Computed values

Within r2SCAN, SrGeN₂ (space group I4̄2d) is found to have a density of 5.45 g/cm^3, an E_hull (compound itself excluded from the hull) of 23 meV/atom and an E_coh per atom of 4.52 eV/atom.